Task: estimate the r2SCAN+D3(BJ) result for the (100) facet of PtMg2SrSi (I4mm, tetragonal) (t_film = 6.6 Å).
Answer: density of states within about 0.2 eV of the Fermi level 0.614 states/eV per atom

Task: estimate the PBEsol result for the (0001) facet of Al4Ag3 (R-3m, rhombohedral) (t_film = 15.2 Å).
Answer: density of states within about 0.2 eV of the Fermi level 0.367 states/eV per atom

Q: What does HSE06 give for Sc3Pt3CuGe2 (P-62m)?
A: The density of states within about 0.2 eV of the Fermi level is 0.358 states/eV per atom.

Q: What does PBEsol give for the (010) facet of NiPt6Co2 (Fmmm, orthorhombic) (t_film = 22.5 Å)?
A: The density of states within about 0.2 eV of the Fermi level is 0.995 states/eV per atom, the spin polarisation near the Fermi level is -44.95 % and the largest spin moment on one atom is 2.058 μB.

Q: What does PBEsol give for a (100) film of ScMnSi (about 8 Å thick (on the ordered crystal's own axes), with V for the outermost Mn)?
A: The density of states within about 0.2 eV of the Fermi level is 0.790 states/eV per atom, the spin polarisation near the Fermi level is -10.87 % and the largest spin moment on one atom is 0.661 μB.

Q: What does PBEsol give for a (10-10) surface slab of Al3NiSc3Si2 (around 11 Å in thickness, indices relative to the ordered structure's axes, outermost Sc exchanged for Mg)?
A: The density of states within about 0.2 eV of the Fermi level is 0.464 states/eV per atom.

Task: estimate the r2SCAN+SOC result for the (11-20) facet of BiLa3S2 (P-3m1, trigonal) (t_film = 4.3 Å) (remark: doubtful).
Answer: density of states within about 0.2 eV of the Fermi level 0.739 states/eV per atom

Q: What does PBEsol give for the (100) facet of Ni2YbB2C (I4/mmm, tetragonal) (t_film = 5.2 Å)?
A: The density of states within about 0.2 eV of the Fermi level is 0.988 states/eV per atom.

Q: What does HSE06+D3(BJ) give for a sheet of TaSn2SSe5 (Cm) (2 layers)?
A: The density of states within about 0.2 eV of the Fermi level is 0.149 states/eV per atom.

Q: What does LDA give for the (110) facet of Al2RhNb (P4/mmm, tetragonal) (t_film = 10.4 Å)?
A: The density of states within about 0.2 eV of the Fermi level is 0.589 states/eV per atom.

Task: estimate the HISS result for a (110) surface slab of PtRhMnMg (thickness of about 9 Å, with substitution of the outermost Mg by Li) (remark: doubtful).
Answer: density of states within about 0.2 eV of the Fermi level 0.198 states/eV per atom

Q: What does optB88-vdW give for the (010) facet of SnAuCa4N2 (Amm2, orthorhombic) (t_film = 3.5 Å) (remark: doubtful: the cells may differ in a second way, such as a distortion that only some of them made, so their differences needn't come from the stated change)?
A: The density of states within about 0.2 eV of the Fermi level is 0.449 states/eV per atom.

Task: estimate the r²SCAN result for Au3Hf2 (I4/mmm, tetragonal).
Answer: density of states within about 0.2 eV of the Fermi level 0.634 states/eV per atom

Q: What does r2SCAN+rVV10 give for ZnNiHf2N (P4/nmm, tetragonal)?
A: The density of states within about 0.2 eV of the Fermi level is 0.400 states/eV per atom.

Task: estimate the PBEsol result for a (11-20) surface slab of PdScSi (around 11 Å in thickness, indices relative to the ordered structure's axes, outermost Pd exchanged for Ag).
Answer: density of states within about 0.2 eV of the Fermi level 0.634 states/eV per atom

Q: What does r²SCAN give for the (110) facet of L21 Co2TiSi (t_film = 6.0 Å)?
A: The density of states within about 0.2 eV of the Fermi level is 0.518 states/eV per atom, the spin polarisation near the Fermi level is -4.43 % and the largest spin moment on one atom is 1.032 μB.